Computed values

transition-state theory on optB88-vdW//r2SCAN+rVV10 gives the reaction O-H* + MoCl5 → O-MoCl4* + HCl at a full inhibitor layer of benzoic acid (bound by PhCOOH + OH* → C7H5O2* + H2O; 3.4 per nm²), less one molecule per cell, on a-SiO2 (4.1 OH/nm²) (1.45 nm² surface unit cell, gas-phase pressure of 10 Pa) (remark: not checked against measurements; one patch of a glass that a learned potential made; the slab has a lower form; with estimated vibrations) a log10 of the net turnover frequency in s⁻¹ at 250 °C, neglecting competing reactions of -4.2, a log10 of the net turnover frequency in s⁻¹ at 400 °C, neglecting competing reactions of -3.4 and a log10 of the net turnover frequency in s⁻¹ at 550 °C, neglecting competing reactions of -3.0. optB88-vdW//r2SCAN+rVV10 gives the reaction [C7H5O2]* + Ru(tmm)(CO)3 → [C7H5O2]Ru(tmm)(CO)2* + CO (Ru(tmm)(CO)3 = tricarbonyl(trimethylenemethane)ruthenium) at a full inhibitor layer of benzoic acid (bound by PhCOOH → C7H5O2* + ½ H2; 5.6 per nm²) on bare TiN(100) (1.78 nm² cell) (remark: not checked against measurements; a structure isn't fully relaxed; from a constrained structure, not a true saddle; its electronic state is in doubt; other bonds change too) a TS energy relative to separated reactants of 15.54 eV and an activation barrier from the adsorbed state of 16.06 eV.